Formula  Symmetry  Method  Result
triclinic CsK$_{2}$V$_{3}$F$_{12}$ (cesium potassium vanadium fluoride)  No. 2  r2SCAN+U  valence band effective density of states N$_{v}$ at 300 K 1.4e+21 cm^-3; energy separation to the next valence band of the same spin 0.01 eV
monoclinic F1 Li5 O4 V1  No. 9  r2SCAN+U  valence band effective density of states N$_{v}$ at 300 K 1.6e+21 cm^-3; energy separation to the next valence band of the same spin 0.00 eV; magnitude of the VBM offset between spin channels 2.63 eV